Zr₄Ti₄Cu₃Ag [I4mm] / PET-OMat-S (machine-learned potential) / energy of formation: -0.05 eV/atom
Cs5CuBi2 [R-3m], (11-20) surface, 16.1 Å film / r2SCAN+rVV10 / ionization energy: 2.20 eV